tetragonal ZnCd3Te4 [P-4m2, No. 115] by HSE06@PBE -> calculated smallest direct gap 1.578 eV
orthorhombic tin monoxide [Pmn21, No. 31], +3.6% shear deformation between [100] and [001] by rVV10 (remark: without LO-TO splitting) -> top optical phonon 459 cm-1
trigonal Ni9FeMn2 [P-3m1, No. 164] by optB88-vdW -> density of states within about 0.4 eV of the Fermi level 0.959 states/eV per atom, spin polarisation near the Fermi level -7.96 %, largest spin moment on one atom 3.248 μB
InSb3P2As2 [Cm] by PET-OMAD-S (machine-learned potential) (remark: without LO-TO splitting) -> top optical phonon 315 cm-1
chalcopyrite zinc germanium phosphide by PBE0 -> calculated band gap 2.62 eV; vs measured: band gap 2.2 eV
Co3NiSi8 [Pm-3m], +1.5% biaxial strain in the (110) plane by DFT-HSE06 -> density of states within about 0.4 eV of the Fermi level 0.249 states/eV per atom, energy relative to the unstrained cell 4.164 meV/atom, mean in-plane stress, positive in tension 3.779 GPa
CuHg2InS4 [Cm] by HISS -> mean electron mass 0.14 m_e
trigonal AgPd2S3 [P-3m1, No. 164] by DFT-PBEsol -> elastic constant C44 19.87 GPa, Poisson's ratio (Hill average) 0.363, longitudinal speed of sound in a polycrystal 3.918 km/s, transverse speed of sound in a polycrystal 1.815 km/s, elastic Debye temperature 233.9 K